{"formula": "Cl adatom on GaN(0001) with 3/4 of the top-layer Ga atoms capped by OH and 1/4 by H2O", "case": "coverage 0.95 per nm²", "xc": "r²SCAN+rVV10", "remark": "the slab has an unscreened polarization field; the surface is metastable, as it has a lower form", "shortest bond length between an Cl atom of the adsorbate and an O atom of the surface [angstrom]": 2.33, "shortest H···Cl hydrogen-bond distance (surface O-H donor) [angstrom]": 2.19}
{"formula": "ClF3 on amorphous InGaZnO4 with 6.9 OH/nm²", "case": "coverage 0.86 per nm², intact", "xc": "r²SCAN+rVV10", "remark": "one small patch, and a learned potential made the glass; the surface is metastable, as it has a lower form; at best metastable, as a reacted form is lower in r2SCAN+rVV10", "shortest bond length between an Cl atom of the adsorbate and an O atom of the surface [angstrom]": 2.10, "shortest H···F hydrogen-bond distance (surface O-H donor) [angstrom]": 2.02, "maximum change in Cl–F bond length upon adsorption [angstrom]": 0.170}